First-principles data

| Compound | Space group | Case | Method | Energy cost of replacing a hole with a proton [eV] |
|---|---|---|---|---|
| pyrochlore-type Sc<sub>2</sub>Si<sub>2</sub>O<sub>7</sub> | - | - | derived from the study of a defect (r2SCAN, against HSE06's band edges), and from the study of self-trapping (r2SCAN, with the carrier's self-interaction removed) | -0.49 |
| Bi<sub>7</sub>Ta<sub>3</sub>O<sub>18</sub> | P1 | interstitial H | derived from the study of a defect (r2SCAN, against HSE06's band edges), and from the study of self-trapping (r2SCAN, with the carrier's self-interaction removed) | -1.05 |
| BaZn<sub>2</sub>O<sub>3</sub> | Immm | - | derived from the study of a defect (r2SCAN, against HSE06's band edges), and from the study of self-trapping (r2SCAN, with the carrier's self-interaction removed) | -0.80 |
| Sr<sub>3</sub>(BO<sub>3</sub>)<sub>2</sub> | R-3c | interstitial H | derived from the study of a defect (r2SCAN, against HSE06's band edges), and from the study of self-trapping (r2SCAN, with the carrier's self-interaction removed) | -0.54 |
| ZrO<sub>2</sub> | Pca2<sub>1</sub> | interstitial H | derived from the study of a defect (r2SCAN, against HSE06's band edges), and from the study of self-trapping (r2SCAN, with the carrier's self-interaction removed) | -1.36 |
| phenakite-type Li<sub>2</sub>MoO<sub>4</sub> | - | interstitial H | derived from the study of a defect (r2SCAN, against HSE06's band edges), and from the study of self-trapping (r2SCAN, with the carrier's self-interaction removed) | -1.61 |
| pseudowollastonite-type SrSiO<sub>3</sub> | - | - | derived from the study of a defect (r2SCAN, against HSE06's band edges), and from the study of self-trapping (r2SCAN, with the carrier's self-interaction removed) | -1.19 |
| RbZn<sub>4</sub>(BO<sub>3</sub>)<sub>3</sub> | P2/c | interstitial H | derived from the study of a defect (r2SCAN, against HSE06's band edges), and from the study of self-trapping (r2SCAN, with the carrier's self-interaction removed) | -1.07 |
| thortveitite-type In<sub>2</sub>Si<sub>2</sub>O<sub>7</sub> | - | interstitial H | derived from the study of a defect (r2SCAN, against HSE06's band edges), and from the study of self-trapping (r2SCAN, with the carrier's self-interaction removed) | -1.26 |
| ZnSc2O4 | Fd-3m | - | derived from the study of a defect (r2SCAN, against HSE06's band edges), and from the study of self-trapping (r2SCAN, with the carrier's self-interaction removed) | -1.52 |
| monoclinic Y<sub>2</sub>MoO<sub>6</sub> | - | interstitial H | derived from the study of a defect (r2SCAN, against HSE06's band edges), and from the study of self-trapping (r2SCAN, with the carrier's self-interaction removed) | -1.07 |
| Al<sub>2</sub>Si<sub>2</sub>O<sub>7</sub> | C2/c | interstitial H | derived from the study of a defect (r2SCAN, against HSE06's band edges), and from the study of self-trapping (r2SCAN, with the carrier's self-interaction removed) | -1.28 |